- YIn2GaS6 (C2/c): r2SCAN+rVV10 hole effective mass at 2 degrees from the crystallographic a direction 0.58 m₀, hole mass 2° off the ab-plane normal 1.2 m₀, hole eff. mass (b direction) 3.0 m₀
- Rb₂Pt(OH)₆ (R3̄): DFT-r2SCAN number of 4p electrons per rubidium atom in filled states 6.0, occupied Rb 4p band center relative to the valence band maximum -9.41 eV, number of 5d electrons per platinum atom in filled states 7.7, occupied Pt 5d band center relative to the valence band maximum -3.14 eV, number of 2p electrons per oxygen atom in filled states 5.0, occupied O 2p band center relative to the valence band maximum -3.47 eV